Calculated properties

Within r2SCAN on r2SCAN+rVV10 geometries, reacted GeCl4 (split into Ge (on Mo) and 4 × Cl (on Mo)) on bare Mo(110) (coverage 0.89 per nm²) (remark: other products may be lower) is found to have a work function of the adsorbate-covered surface of 4.58 eV.
Within r2SCAN on r2SCAN+rVV10 geometries, intact adsorbed Hf(NEtMe)4 on bare TiN (100) substrate (surface coverage 0.56 nm⁻²) is found to have a work function of the adsorbate-covered surface of 2.38 eV.